First-principles data

When LiSc2Ti2N5 (space group P41) (ion: Cu, by: interstitial, directions: 1) is calculated with HSE06 (on a learned potential's structures, which DFT didn't relax again where its forces were small, with any size correction from that potential's own relaxations, and in HSE06's lattice), the HSE06 diffusion barrier for interstitial copper along the most favourable path is 3.10 eV.
When stannic sulfide (space group Fd-3m) is calculated with r2SCAN+rVV10, the crystal density is 4.36 g cm⁻³, the decomposition energy ΔE_d (compound minus competing phases) is -84 meV per atom and the cohesive energy is 3.73 eV per atom. Experimentally, SnS2 (P-3m1) has a cohesive energy of 3.49 eV per atom (heats of formation). Experimentally, SnS2 (hexagonal, P-3m1) has a density of 4.5 g/cm³.
We ran HSE on SmAgTiO4 (space group P-421m) (remark: 4f levels left out) and found that its calculated minimum direct energy gap is 3.01 eV and its calculated SOC-corrected band gap is 2.86 eV.
We ran r2SCAN+rVV10 on Mg10Sb2Te7(11-26) surface (space group R-3m) and found that its surface energy is 0.6 J m-2.
We ran r2SCAN+rVV10 on BrInPb2Te2(100) surface (space group P2_1/m) and found that its E_vac − E_VBM is 5.2 eV.
When ordered Mg0.5Zn0.5BeO2 (space group Pc) is calculated with r²SCAN, the crystal density is 3.95 g cm⁻³, the decomposition energy ΔE_d (compound minus competing phases) is 60 meV per atom and the cohesive energy is 5.33 eV per atom.
When Se4Y2Zn (space group R-3m) is calculated with r²SCAN, the formation energy is -1.8 eV per atom.
When AuPd(001) surface (space group I4_1/amd) is calculated with r²SCAN, the surface energy is 1.5 J m-2.